Calculated properties

Within r2SCAN+rVV10, rhombohedral boron nitride is found to have a C11 of 934 GPa, a C12 of 203 GPa, a C13 of -0.8 GPa, a C33 of 38.1 GPa, a C44 of 6.8 GPa and a C14 of 4.0 GPa.
Within DFT (r2SCAN), Sn2Y4Sb (space group I-42d, tetragonal) is found to have a C11 of 124 GPa, a C12 of 40.9 GPa, a C13 of 33.7 GPa, a C33 of 124 GPa, a C44 of 28.6 GPa and a C66 of 31.5 GPa.
Within r2SCAN+rVV10, BaHfSeS2 (space group P4/mmm) is found to have a C11 of 167 GPa, a C12 of 45.2 GPa, a C13 of 33.9 GPa, a C33 of 150 GPa, a C44 of 33.4 GPa and a C66 of 42.5 GPa.
Within DFT (r2SCAN), AuRhCa2N (space group P4/mmm, tetragonal) is found to have a C11 of 134 GPa, a C12 of 30.8 GPa, a C13 of 49.5 GPa, a C33 of 344 GPa, a C44 of 31.6 GPa and a C66 of 32.6 GPa.
Within DFT (r2SCAN), CuLa2Ge2 (space group C2/m, monoclinic) is found to have a C44 of 56.1 GPa, a C55 of 43.0 GPa, a C66 of 43.3 GPa, a C15 of -13.4 GPa, a C25 of 2.4 GPa and a C35 of -16.4 GPa.
Within DFT (r2SCAN), Y5Zr (space group Amm2) is found to have a C44 of 26.4 GPa, a C55 of 25.1 GPa and a C66 of 27.7 GPa.
Ag2SrGeO4 (space group I222, orthorhombic) was studied in DFT (r2SCAN) (remark: elastically unstable), where its C44 equals 14.1 GPa, its C55 equals 19.4 GPa and its C66 equals -4.8 GPa.
Cu2PtSc2 (space group Immm, orthorhombic) was studied in DFT (r2SCAN), where its C44 equals 25.9 GPa, its C55 equals 40.7 GPa and its C66 equals 85.7 GPa.